Computed values

According to r²SCAN+rVV10//rev-vdW-DF2, the reaction WOCl4(g) + 1/2 (CH3)2NNH2(g) → W(s) + CO(g) + 1/2 N2(g) + 4 HCl(g) (remark: this method missed its lab check, putting depositions too far uphill) has a ΔE$_{el}$ for the reaction of 3.40 eV, a free energy change of the reaction at 200 °C, 1 bar of each gas of 0.25 eV, a free energy change of the reaction at 300 °C, 1 bar of each gas of -0.31 eV and a free energy change of the reaction at 400 °C, 1 bar of each gas of -0.86 eV.
At the HISS level, interstitial C near the interface of SiO2 on 4H-SiC(11-20) (1.3 Å into the amorphous SiO2 from interface 2, bonded to 1 C + 1 H + 1 O + 1 Si at charge +2, bonded to 1 O + 2 Si at charge -2) (remark: one site in one model; one charge is only metastable; includes a wider rearrangement of the stack; the same calculation in HSE06 missed its lab check) shows a (-1/-2) charge transition level above the VBM of 4H-SiC of 4.30 eV.